Calculated properties

Q: What does r²SCAN give for monoclinic ScMo₅ (C2/m)?
A: The density of states within about 0.2 eV of the Fermi level is 0.654 states/eV per atom.

Q: What does LDA give for SiBiS3 (P-31m)?
A: The lowest optical phonon at the zone centre (negative if imaginary) is 26.65 cm⁻¹.

Q: What does HSE03 give for Al4PAsSb2 (Amm2)?
A: The theoretical band gap is 1.14 eV.

Task: estimate the SevenNet-l3i5+D3(BJ) (machine-learned potential) result for orthorhombic CsAgO₂ (Pmmm) (remark: without LO-TO splitting).
Answer: highest zone-center phonon 510 cm-1